First-principles data

## monoclinic HfO2 in P21/c, interstitial Pd, in the lowest form on its migration path
r2SCAN results
remark: not checked against measurements
relaxation volume in charge state +2 with the Fermi level at the valence band maximum: 10.9 Å³
relaxation volume for q = +2, EF at the CBM: 12.6 Å³

## hydroxylated anatase TiO2(001), with 4.7 terminal OH per nm², after adsorbing 6.2 HCl per nm², 1.28 nm² cell
r²SCAN+rVV10 results
mean QTAIM (Bader) atomic charge in the starting surface, surface Ti subsequently bonded to 1 added Cl: 2.31 e
mean Bader charge of surface Ti bonded to 1 added Cl, after modification: 2.33 e
⟨d(Ti–O)⟩ of the intact back bonds before modification for surface Ti bonded to 1 of the added Cl atoms: 1.911 Å
mean interatomic distance along intact Ti–O back bonds in the modified surface, for surface Ti binding 1 added Cl: 1.921 Å

## vapor-phase conversion of MoCl₄ into MoH(OH)Cl₄ via H₂O oxidative addition
PBE0-D3(BJ)//ωB97X-D3(BJ) results
remark: the same calculation in ωB97M-V missed its lab check on transition metals' reaction enthalpies
H(products) − H(reactants) at 298 K: 112.3 kJ/mol

## CBrI + H channel of gas-phase CHBrI dissociation
B2GP-PLYP-D3(BJ)//ωB97X-D3(BJ) results
remark: not checked against measurements
BDE at 0 K: 3.81 eV

## amorphous SiO2 with 4.1 OH per nm², tetrakis(tert-butoxo)hafnium adsorbed on a full inhibitor layer of trimethoxy(propyl)silane (bound by Si(nPr)(OMe)3 + H* → SiC5H13O2* + CH4O; 2.8 per nm²), 1.45 nm² cell, gas at 10 Pa
transition-state theory on r²SCAN+rVV10 results
remark: not checked against measurements; one patch of a glass that a learned potential made; the slab has a lower form; with estimated vibrations
log10 θeq of the intact molecule at 250 °C, neglecting reactions: -9.4

## SrPtSi in P213, r2SCAN structure
PBEsol + Boltzmann transport with a constant mean free path results
remark: the same calculation in r2SCAN missed its lab check
apparent carrier density 1/(e·abs(⟨RH⟩)) at 295 K: 0.568 ×10²² cm⁻³
295 K Hall mobility per nm of MFP: 2.72 cm2/V·s

## 2H-WSe₂, hafnium-on-tungsten substitution (Hf(W))
r²SCAN+rVV10 with HSE06 band edges results
remark: a lower state may be missing
max. stable charge state q: 0.00 e

## Pca2₁ Hf₀.₅Zr₀.₅O₂ with 3.12% Mg on cation sites, compensated by vacancies on 1.56% of O sites, zero stress, single Zr₁₆Hf₁₅MgO₆₃ SQS, single domain, axis 1 ∥ long axis, axis 3 ∥ P (fluorite reference)
PBEsol results
remark: not checked against measurements
elastic stiffness C11: 359 GPa
elastic stiffness C22: 374 GPa
elastic stiffness C33: 374 GPa
elastic stiffness C23: 126 GPa
elastic stiffness C13: 112 GPa
elastic stiffness C12: 142 GPa

## gas-phase dissociative ionization e⁻ + InMeI2 → InI2⁺ + CH3 + 2 e⁻
B2GP-PLYP-D3(BJ)//ωB97X-D3(BJ) results
remark: not checked against measurements
reaction threshold energy from thermochemistry at 0 K: 9.75 eV

## an isolated pair of neutral C and Lu atoms, lowest electronic state found, spin-unrestricted
scalar-relativistic LDA results
remark: unlike r2SCAN's
number of spin-up minus spin-down electrons with the atoms 0.25 Å apart: 3

## the aqueous equilibrium [PtCl3(OH)(H2O)2] + Cl⁻ + H⁺ ⇌ [PtCl4(H2O)2] + H2O
LC-ωPBE-D3(BJ)/SMD//B3LYP-D4 with no outer waters and a literature proton hydration energy results
remark: not checked against measurements, and ωB97M-V/SMD's mean absolute error on binding constants is 8.1 log units
log K at 25 °C: 12.4

## SiC in P63mc, 4H polytype, in tension along [2-1-10], other stresses relaxed
r2SCAN results
separation of the silicon–carbon neighbours most extended by the load at 12.5% applied tensile strain: 2.008 Å
separation of the silicon–carbon neighbours most extended by the load at 15% applied tensile strain: 2.035 Å
separation of the silicon–carbon neighbours most extended by the load at 17.5% applied tensile strain: 2.064 Å
separation of the silicon–carbon neighbours most extended by the load at 20% applied tensile strain: 2.093 Å
separation of the silicon–carbon neighbours most extended by the load at 22.5% applied tensile strain: 2.123 Å
separation of the silicon–carbon neighbours most extended by the load at 25% applied tensile strain: 2.152 Å

## Si(100)-(2×1), OH + H on every dimer, non-alternating (all OH on the same side of the dimer row), reaction O-H* + SiH2(NEt2)2 → O-SiH2(NEt2)* + HNEt2 (first ligand exchange), surface cell area 1.18 nm²
RPBE//r²SCAN+rVV10 results
remark: r2SCAN+rVV10 missed its lab check on barriers
maximum uphill energy along the full pathway through desorption, from any state to any later one: 0.94 eV

## H2S adsorbed on amorphous Ta2O5 with 4.7 OH per nm², coverage 0.79 per nm², intact
RPBE-D3//r²SCAN+rVV10 results
remark: not checked against measurements; one small patch, and a learned potential made the glass; the surface is metastable, as it has a lower form
adsorption energy E_ads (negative = exothermic): -0.52 eV

## amorphous In-Ga-Zn-O (In:Ga:Zn = 4:2:3), O atom (bonded to 1 In, 1 Ga and 1 Zn; 3.52 Å from the defect) at interstitial H (charge -1; as a hydroxyl; nearest metals Zn at 2.3 Å, Zn at 2.5 Å, Zn at 2.7 Å, In at 2.7 Å and In at 2.8 Å)
r2SCAN results
remark: not checked against measurements; a learned potential made the glass; it may ionize in a larger cell; metals trap two of the electrons, and in HSE06 such forms are almost never as stable as charge +1; without the cell's charged background, about 0.2 eV higher per unit of positive charge; with the core hole its sign may differ
O 1s binding energy shift without final-state effects, relative to the O average in the defect-free film: -0.04 eV
initial-state oxygen 1s core-electron binding energy minus that of the same atom without the defect: -0.04 eV

## WSi₂(001)/Pca2_1-Hf₀.₅Zr₀.₅O₂(001)/WSi₂(001) junction in short circuit with Si termination of both electrodes, 8 cation planes thick, ordered alloy, tetragonal WSi2 strained to fit the film, abrupt single-domain model, polarization counted from cubic fluorite
TASK on r²SCAN+rVV10 geometries results
remark: the same calculation in r2SCAN+rVV10 missed its lab check; includes any change in the interface's bonding
change in electron Schottky barrier height on polarization reversal (P away from minus toward the electrode): -0.72 eV

## GaAs, hydrogen interstitial defect (Hᵢ), charge -1, C3v symmetry, atom: the defect's H, with 1 Ga as neighbours
r2SCAN results
highest single-atom vibrational wavenumber with all other atoms frozen: 1506 cm-1
second-highest vibrational wavenumber from the single-atom partial Hessian (all other atoms frozen): 754 cm-1
lowest principal Einstein frequency of the atom with the rest of the lattice held fixed: 753 cm-1

## C on S's site beside a vacancy of S in the same plane in free-standing monolayer 2H-WS2
rev-vdW-DF2 results
remark: not checked against measurements
formation energy when neutral (from graphite and α-S): 6.64 eV

## the reaction CH3N(CH2)CH2* → CH3N(CH)CH2* + H* on Al-terminated RuAl(100)
r²SCAN+rVV10//rev-vdW-DF2 results
remark: not checked against measurements
ΔE of reaction with adsorbates at infinite separation: 0.69 eV

## β-Si₃N₄(0001) termination carrying 6.0 NH₂ + 6.0 NH per nm², C atom (in C7H14HfN3; bonded to H, 2 C and Hf; one of 5 alike) of the adsorbed product of the step N-Hf(C5H5)(NMe2)2* + N2H4 → N-Hf(C5H5)(NMe2)(NHNH2)* + HNMe2 (earlier: HfCp(NMe2)3 binds at N-H and loses NMe2 as HNMe2), θ = 0.67 nm⁻²
r²SCAN+rVV10 results
remark: the product may have lower forms
d_C-H: 1.08 Å
d(C–C): 1.42 Å
d_C-Hf: 2.49 Å
vertical distance above the highest heavy atom of the adsorbate-free surface: 4.0 Å

## Co_6/NiAl(110) (clean surface), lowest-lying isomer found, unreacted with the support
RPBE results
remark: the same calculation in r2SCAN+rVV10 missed its lab check
average adatom–adatom binding energy per atom of the cluster, isolated-adatom reference (positive = attractive): 0.47 eV
dissociation energy for loss of one atom as an isolated adatom: 0.70 eV
formation energy per metal atom (reference: bulk metal): 0.93 eV
mean adsorption energy per atom relative to free atoms (positive = exothermic): 3.42 eV
fragmentation energy into adsorbed clusters of 4 and 2 atoms: 1.21 eV
fragmentation energy into adsorbed clusters of 3 and 3 atoms: 1.43 eV

## gas-phase reaction Zr(NMe2)3(acac) → Zr(NMe2)2(acac) + NMe2, acac: acetylacetonato
ωB97M(2)//PBE0-D3(BJ) results
remark: not checked against measurements
bond dissociation enthalpy at 298 K: 315.8 kJ/mol

## two-atom system of uncharged Li and Fe in free space, lowest-energy electronic solution found, head-on encounter, energy as ECM
scalar-relativistic MP2 results
remark: not checked against measurements
classical turning point at 1 eV: 1.573 Å
classical turning point at 3 eV: 1.352 Å
classical turning point at 10 eV: 1.060 Å
classical turning point at 30 eV: 0.837 Å
classical turning point at 100 eV: 0.609 Å
classical turning point at 300 eV: 0.4159 Å

## diamond-cubic Ge in Fd-3m, interstitial Si, charge +2
r2SCAN results
diagonal element of the isotropic on-site force-constant matrix of Si: 4.1 eV/Å²